Computed values

| formula | system | functional | remark | thermodynamic transition level ε(+2/+1) relative to the valence band maximum of amorphous In₂O₃ [eV] |
|---|---|---|---|---|
| O vacancy with Mg in place of Hf beside it near the interface of amorphous HfO2 on amorphous In2O3 | d_int = 0.0 Å (in a-HfO₂, from interface #1) | DFT-r2SCAN | one site in one model; a metastable level in HSE06; involves a charge at which the stack's own anions bond to each other; the same calculation in HSE06 missed its lab check | 0.60 |